2H-MoSe2, Ta in an interstitial position; DD-RSH-CAM; nearest-neighbour Ta–Se distance, charge state +3 2.58 Å; nearest-neighbour Ta–Se distance, charge state +2 2.60 Å; nearest-neighbour Ta–Se distance, charge state -1 2.35 Å
zinc-blende ZnSe (space group F-43m), Ta on Zn's site; HSE; nearest-neighbour Ta–Se distance, charge state +3 2.41 Å; Δr(Ta) from the lattice site, q = +3 0.06 Å; nearest-neighbour Ta–Se distance, charge state +1 2.52 Å; Δr(Ta) from the lattice site, q = +1 0.04 Å
Ta-for-Pt substitution in a freestanding 1T-phase PtSe2 monolayer; HSE (remark: such sites, shapes and spins missed their lab check); nearest-neighbour Ta–Se distance in charge state -1 2.45 Å; Bader partial charge on the Ta atom, cell charge -1 1.82 e
γ-InSe, Ta in an interstitial position; DD-RSH-CAM; nearest-neighbour Ta–Se distance, charge state +3 2.67 Å; nearest-neighbour Ta–Se distance, charge state +2 2.70 Å; nearest-neighbour Ta–Se distance, charge state 0 2.61 Å; nearest-neighbour Ta–Se distance, charge state -1 2.54 Å